DFT results

compound & symmetry & functional & result \\
\hline
As$_2$Cs$_2$MgYb & P$\bar{4}$m2, #115 & r2SCAN+rVV10 & per-atom electron population of the occupied Cs(5p) states 5.9; occupied Cs 5p band centre relative to the VBM -10.88 eV; per-atom electron population of the occupied Yb(5d) states 1.9; per-atom electron population of the occupied Yb(4f) states 13.8; occupied Yb 4f band centre relative to the VBM -0.06 eV; per-atom electron population of the occupied As(4s) states 1.6 \\
UCu2P2 & P-3m1 & DFT-r2SCAN & per-atom electron population of the occupied U(6d) states 2.8; per-atom electron population of the occupied U(5f) states 3.0; band center ε_5f − E$_F$ of occupied U states -0.68 eV; per-atom electron population of the occupied Cu(3d) states 9.7; band center ε_3d − E$_F$ of occupied Cu states -3.25 eV; per-atom electron population of the occupied P(3p) states 3.9 \\
Ga$_{11}$In$_3$ & Immm, #71 & DFT-r2SCAN & per-atom electron population of the occupied In(5s) states 1.3; band center ε_5s − E$_F$ of occupied In states -3.94 eV; per-atom electron population of the occupied In(5p) states 1.3; band center ε_5p − E$_F$ of occupied In states -4.35 eV; per-atom electron population of the occupied Ga(4s) states 1.2; band center ε_4s − E$_F$ of occupied Ga states -5.67 eV \\
Br$_6$NiZr & P$\bar{3}$1m, #162 & r2SCAN+U+rVV10 & per-atom electron population of the occupied Ni(3d) states 8.3; occupied Ni 3d band centre relative to the VBM -3.54 eV; per-atom electron population of the occupied Zr(4d) states 2.5; per-atom electron population of the occupied Br(4p) states 5.3; occupied Br 4p band centre relative to the VBM -1.76 eV \\
CrF$_6$KNa$_2$ & P2$_1$/c, #14 & r2SCAN+U & per-atom electron population of the occupied K(3p) states 6.0; occupied K 3p band centre relative to the VBM -11.59 eV; per-atom electron population of the occupied Cr(3d) states 3.9; occupied Cr 3d band centre relative to the VBM -1.96 eV; per-atom electron population of the occupied F(2p) states 5.7; occupied F 2p band centre relative to the VBM -3.44 eV \\
YbCl3 & P42/mnm & r2SCAN+rVV10 & per-atom electron population of the occupied Yb(5d) states 1.8; per-atom electron population of the occupied Yb(4f) states 13.1; occupied Yb 4f band centre relative to the VBM -1.63 eV; per-atom electron population of the occupied Cl(3p) states 5.4; occupied Cl 3p band centre relative to the VBM -1.46 eV \\
C$_{12}$H$_8$Ag$_3$N$_3$O$_7$ & P$\bar{1}$, #2 & r2SCAN+rVV10 & per-atom electron population of the occupied N(2p) states 3.0; occupied N 2p band centre relative to the VBM -6.11 eV; per-atom electron population of the occupied H(1s) states 0.7; occupied H 1s band centre relative to the VBM -6.62 eV \\
CsRbSSe$_2$Ti & C2/m, #12 & r2SCAN+rVV10 & per-atom electron population of the occupied Cs(5p) states 6.0; occupied Cs 5p band centre relative to the VBM -7.54 eV; per-atom electron population of the occupied Rb(4p) states 6.0; occupied Rb 4p band centre relative to the VBM -9.98 eV; per-atom electron population of the occupied Ti(3d) states 2.7; per-atom electron population of the occupied Se(4p) states 4.8 \\
Br$_6$KNpSn & P$\bar{3}$1c, #163 & r2SCAN+U & per-atom electron population of the occupied K(3p) states 6.0; occupied K 3p band centre relative to the VBM -13.24 eV; per-atom electron population of the occupied Np(6d) states 1.7; per-atom electron population of the occupied Np(5f) states 4.2; occupied Np 5f band centre relative to the VBM -0.32 eV; per-atom electron population of the occupied Sn(5s) states 2.0 \\
B$_2$F$_8$InMn & P$\bar{3}$m1, #164 & r2SCAN+U & per-atom electron population of the occupied Mn(3d) states 5.2; occupied Mn 3d band centre relative to the VBM -5.16 eV; per-atom electron population of the occupied In(5s) states 1.9; occupied In 5s band centre relative to the VBM -4.99 eV; per-atom electron population of the occupied In(5p) states 0.8; occupied In 5p band centre relative to the VBM -2.27 eV \\
C$_3$H$_9$Cl$_4$SSb & C2/c, #15 & r2SCAN+rVV10 & per-atom electron population of the occupied Sb(5s) states 1.9; occupied Sb 5s band centre relative to the VBM -7.35 eV; per-atom electron population of the occupied Sb(5p) states 2.0; per-atom electron population of the occupied C(2p) states 3.4; occupied C 2p band centre relative to the VBM -5.35 eV; per-atom electron population of the occupied H(1s) states 0.6 \\
C13H7Cl3O3 & P-1 & r2SCAN+rVV10 & per-atom electron population of the occupied C(2p) states 2.6; occupied C 2p band centre relative to the VBM -5.39 eV; per-atom electron population of the occupied H(1s) states 0.7; occupied H 1s band centre relative to the VBM -5.98 eV; per-atom electron population of the occupied O(2p) states 4.4; occupied O 2p band centre relative to the VBM -4.70 eV \\